Calculated properties

## Pd4TeSeS6 (space group P1, #1)
GGA-PBEsol results
energy of mixing ΔE_mix (reference states: Pd2SeS3 and Pd2TeS3, both in space group Pc): 0.367 meV per atom